Computed values

Compound  Symmetry  Case  Functional  Remark  Result
coesite (SiO2)  C2/c  N on O's site, site 8f at 0.21 0.46 0.98  HSE  -  transition level ε(1+/0) measured from the VBM 1.23 eV; transition level ε(1+/0) measured down from the CBM 6.48 eV; transition level ε(0/1-) measured from the VBM 3.54 eV; transition level ε(0/1-) measured down from the CBM 4.17 eV
Sr5Ge2N6  C2/c, monoclinic  germanium antisite on the nitrogen site (GeN), Wyckoff site 8f, x = 0.22, y = 0.07, z = 0.44  HSE  further charges may be stable  transition level ε(3+/0) measured from the VBM 0.81 eV; transition level ε(3+/0) measured down from the CBM 1.70 eV; transition level ε(0/1-) measured from the VBM 1.56 eV; transition level ε(0/1-) measured down from the CBM 0.94 eV
IGZO  P2/m, monoclinic  pair made of an interstitial fluorine atom and a tin-for-gallium substitution (F_i–Sn_Ga), ordered alloy structure  HSE  -  transition level ε(1+/0) measured from the VBM 0.59 eV; transition level ε(1+/0) measured down from the CBM 2.39 eV
BaAgScS3  Pnma  Mn on Sc's site  r2SCAN with HSE06 band edges  -  transition level ε(0/1-) measured from the VBM 0.52 eV; transition level ε(0/1-) measured down from the CBM 1.36 eV